Task: estimate the G0W0 with spin-orbit coupling result for InVO4-III.
Answer: theoretical band gap 5.36 eV